Within RPBE//rev-vdW-DF2, the reaction Rh(C2H4)2(acac)* → Rh(C2H4)2* + acac* on Rh(111) precovered with 10.2 O per nm² (1.57 nm² cell, acac: acetylacetonate) (remark: includes a transfer of charge that depends on the cell, and is probably overstated; the reactant is unbound in this method, so this means little) is found to have an activation barrier relative to the adsorbed reactant of 1.87 eV.
Within r²SCAN+rVV10//rev-vdW-DF2, SiHF$_{2}$* → SiF$_{2}$* + H* on Ir(100) (remark: the same calculation in rev-vdW-DF2 missed its lab check; the saddle is mainly another motion than the bond's breaking) is found to have an activation barrier relative to the adsorbed reactant of 0.02 eV.
Mo(NH)(PF$_{3}$)$_{3}$* dissociation to Mo(NH)(PF$_{3}$)$_{2}$* + PF$_{3}$* on β-Mo$_{2}$N(001) (Mo/N termination) was studied in RPBE//rev-vdW-DF2 (remark: only an estimate, as no saddle converged), where its activation barrier relative to the adsorbed reactant equals 0.56 eV.
the reaction Al(Me-amd)(CH3)* → Al(Me-amd)* + CH3* on Al-terminated NiAl(100) (Me-amd: N,N'-dimethylacetamidinate) was studied in r²SCAN+rVV10//rev-vdW-DF2 (remark: the same calculation in rev-vdW-DF2 missed its lab check; the barrier may be too low, as DFT didn't follow the whole path), where its activation barrier relative to the adsorbed reactant equals 1.05 eV.
Within RPBE//rev-vdW-DF2, the decomposition of surface-bound CH$_{3}$OH to surface-bound CH$_{3}$ and OH on aluminum-terminated Ni$_{2}$Al$_{3}$(10-11) is found to have an activation barrier relative to the adsorbed reactant of 0.93 eV and an E$_{TS}$ − E(gas-phase reactant) of 0.47 eV.
Within RPBE//rev-vdW-DF2, the reaction Si$_{3}$H$_{8}$* → SiH$_{3}$SiH$_{2}$* + SiH$_{3}$* on Si-terminated C54-TiSi$_{2}$(111) precovered with 3.7 N(CH$_{3}$)$_{2}$ per nm² (periodic surface cell of 1.36 square nanometres) (remark: an adsorbed state may be short-lived; it may split as it lands; the layer rearranges into a higher form than its reference, and a lower one may exist; a lower path, on which other bonds change too, may exist; the reactant is unbound in this method, so this means little) is found to have an activation barrier relative to the adsorbed reactant of 2.24 eV.
Within optB88-vdW//rev-vdW-DF2, SiCl$_{4}$(ads) → SiCl$_{3}$(ads) + Cl(ads) on Si-terminated NbSi$_{2}$(10-12), CH$_{3}$O-precovered at 3.9 nm⁻² (periodic surface cell of 1.53 square nanometres) (remark: the same calculation in rev-vdW-DF2 missed its lab check on clean surfaces' barriers) is found to have an activation barrier relative to the adsorbed reactant of 0.41 eV, an E$_{TS}$ − E(gas-phase reactant) of -0.14 eV and a ΔE$_{a}$,app (covered − clean), with gas-phase reference states of -0.12 eV.
Within optB88-vdW//rev-vdW-DF2, the reaction AlCl3F* → AlCl3* + F* on Al-terminated D023-ZrAl3(110) (remark: the same calculation in rev-vdW-DF2 missed its lab check) is found to have an activation barrier relative to the adsorbed reactant of 0.15 eV.
the reaction Ru(PhEt)(chd)* → Ru(chd)* + PhEt* on Ru(0001) precovered with 7.5 CO per nm² (1.59 nm² cell, PhEt: ethylbenzene, chd: 1,3-cyclohexadiene) was studied in optB88-vdW//rev-vdW-DF2 (remark: the same calculation in rev-vdW-DF2 missed its lab check on clean surfaces' barriers; DFT didn't follow the whole path; the saddle is mainly another motion than the bond's breaking), where its activation barrier relative to the adsorbed reactant equals 1.27 eV.
the elementary step CH$_{3}$CHCHC(CH$_{3}$)O* → CH$_{3}$CCHC(CH$_{3}$)O* + H* on the Al/Cu-terminated η2-CuAl(001) surface, with cell axes ordered b < c < a was studied in rev-vdW-DF2 (remark: this method missed its lab check), where its activation barrier relative to the adsorbed reactant equals 1.49 eV and its E$_{TS}$ − E(gas-phase reactant) equals -1.34 eV.
the dissociation of adsorbed SiHCl$_{3}$ into adsorbed SiCl$_{3}$ and H on Co/Si-terminated CoSi(100) with 20.5 preadsorbed Co atoms per nm² (periodic surface cell of 1.17 square nanometres) was studied in rev-vdW-DF2 (remark: this method missed its lab check on clean surfaces' barriers; it may split as it lands; the path may rise further; only an estimate, as no saddle converged; further bonds break past the saddle), where its activation barrier relative to the adsorbed reactant equals 0.33 eV.
MoO$_{2}$Br$_{2}$(ads) → MoOBr$_{2}$(ads) + O(ads) on Mo$_{3}$Si(110) (Si termination, H precoverage 14.8 nm⁻²) (periodic surface cell of 1.35 square nanometres) was studied in optB88-vdW//rev-vdW-DF2 (remark: the same calculation in rev-vdW-DF2 missed its lab check on clean surfaces' barriers; the layer rearranges into a higher form than its reference, and a lower one may exist; the barrier may be too high, as the path starts above the reactants' lowest state), where its activation barrier relative to the adsorbed reactant equals 1.29 eV.
bond scission in Al(C$_{2}$H$_{5}$)$_{3}$* to give Al(C$_{2}$H$_{5}$)$_{2}$* and C$_{2}$H$_{5}$* on Al-terminated Al$_{3}$Ta(110) with a pre-existing Br adlayer of 5.7 atoms per nm² (periodic surface cell of 1.4 square nanometres) was studied in RPBE//rev-vdW-DF2 (remark: an adsorbed state may be short-lived; the barrier may be far too high, as the path may not begin at the reactant's lowest pose; the layer rearranges into a higher form than its reference, and a lower one may exist; only an estimate, as no saddle converged; the reactant is unbound in this method, so this means little), where its activation barrier relative to the adsorbed reactant equals 0.16 eV.
the decomposition of adsorbed SiH$_{3}$N(C(CH$_{3}$)(NCH$_{3}$))(CH$_{3}$) to adsorbed N,N'-dimethylacetamidinate and adsorbed SiH$_{3}$ over the Co/Si-terminated (110) surface of CoSi$_{2}$ (Me-amd: N,N'-dimethylacetamidinate) was studied in RPBE//rev-vdW-DF2 (remark: it probably has a faster way to split; DFT didn't follow the whole path; the reactant is unbound in this method, so this means little), where its activation barrier relative to the adsorbed reactant equals 0.08 eV.
the reaction Zr(cyclo[CCHCHCHCH])(CH3)2(Cp)* → Zr(CH3)2(Cp)* + cyclo[CCHCHCHCH]* on Si-terminated ZrSi2(021) (axes c < a < b) was studied in r²SCAN+rVV10//rev-vdW-DF2 (remark: the same calculation in rev-vdW-DF2 missed its lab check; the path may rise further; only an estimate, as no saddle converged), where its activation barrier relative to the adsorbed reactant equals 1.48 eV.
the reaction MoH2Cp2* → MoH2(cyclo[CCHCHCHCH])(Cp)* + H* on Si-terminated tetragonal MoSi2(112) precovered with 7.3 H per nm² (periodic surface cell of 1.65 square nanometres) was studied in r²SCAN+rVV10//rev-vdW-DF2 (remark: the same calculation in rev-vdW-DF2 missed its lab check on clean surfaces' barriers; the surface itself rearranges), where its activation barrier relative to the adsorbed reactant equals 1.17 eV.
Within rev-vdW-DF2, the elementary step CH$_{3}$CH$_{2}$I(ads) → CH$_{2}$CH$_{2}$I(ads) + H(ads) on Mo(110) at a toluene precoverage of 1.1 nm⁻² (periodic surface cell of 1.75 square nanometres) (remark: this method missed its lab check on clean surfaces' barriers; the path may rise further; only an estimate, as no saddle converged; further bonds break past the saddle; the top lies below the separated reactants or products) is found to have an activation barrier relative to the adsorbed reactant of 0.13 eV.
Within rev-vdW-DF2, the reaction cyclo[C(CH3)(SiCl3)CHCHCHCH]* → cyclo[C(CH3)(SiCl2)CHCHCHCH]* + Cl* on Si-terminated HfSi(210) (axes b < c < a) (remark: this method missed its lab check) is found to have an activation barrier relative to the adsorbed reactant of 0.78 eV and an E$_{TS}$ − E(gas-phase reactant) of -0.44 eV.
NiCl$_{2}$(ads) → NiCl(ads) + Cl(ads) on NiSi$_{2}$(111) (Si termination, I precoverage 6.1 nm⁻²) (periodic surface cell of 1.15 square nanometres) was studied in rev-vdW-DF2 (remark: this method missed its lab check on clean surfaces' barriers; a bond is so stretched that an adsorbate may be little more than its pieces; further bonds break past the saddle), where its activation barrier relative to the adsorbed reactant equals 0.08 eV.
Within optB88-vdW//rev-vdW-DF2, the CH$_{3}$C(O)CHC(CH$_{2}$)O* → CH$_{3}$C(O)CHCCH$_{2}$* + O* elementary reaction on Si-terminated PtSi ((011) facet, axes b < a < c) with an Si precoverage of 15.8 per nm² (periodic surface cell of 1.58 square nanometres) (remark: the same calculation in rev-vdW-DF2 missed its lab check on clean surfaces' barriers; the surface itself rearranges; the layer rearranges into a higher form than its reference, and a lower one may exist; the search may have missed a lower arrangement of the layer; the barrier may be too low, as DFT didn't follow the whole path) is found to have an activation barrier relative to the adsorbed reactant of 0.59 eV and an activation energy of the reverse reaction from the separately adsorbed products of 1.11 eV.
Within optB88-vdW//rev-vdW-DF2, the reaction TiCpCl3* → TiCpCl2* + Cl* on Al-terminated γ-TiAl(110) precovered with 5.8 C2H5 per nm² (1.37 nm² cell) (remark: the same calculation in rev-vdW-DF2 missed its lab check on clean surfaces' barriers; the surface itself rearranges; the layer rearranges into a higher form than its reference, and a lower one may exist; may include a further rebuilding of the surface; a lower path, on which other bonds change too, may exist) is found to have an activation barrier relative to the adsorbed reactant of 1.73 eV and an E$_{TS}$ − E(gas-phase reactant) of 0.95 eV.
the reaction Hf(NH3)Cp2* → HfCp2* + NH3* on Hf/N-terminated HfN(100) was studied in r²SCAN+rVV10//rev-vdW-DF2 (remark: the same calculation in rev-vdW-DF2 missed its lab check; the saddle has no imaginary mode on a rigid slab), where its activation barrier relative to the adsorbed reactant equals 0.21 eV.
Within RPBE//rev-vdW-DF2, the reaction AlI3* → AlI2* + I* on Al/Sc-terminated Al3Sc(111) precovered with 16.4 Al per nm² (1.16 nm² cell) (remark: the surface itself rearranges; the layer rearranges into a lower form than its reference; an adsorbed state may be short-lived; counts from the reactant's rearranged layer) is found to have an activation barrier relative to the adsorbed reactant of 0.07 eV.
the reaction [CH3][N]1[SiH]2[N]([CH3])[C]12[CH3]* → [CH3][N]1[Si]2[N]([CH3])[C]12[CH3]* + H* on Ni/Si-terminated NiSi(010) (axes b < a < c) was studied in r²SCAN+rVV10//rev-vdW-DF2 (remark: the same calculation in rev-vdW-DF2 missed its lab check; a pose with a barely broken bond is lower; it probably has a faster way to split), where its activation barrier relative to the adsorbed reactant equals 0.67 eV.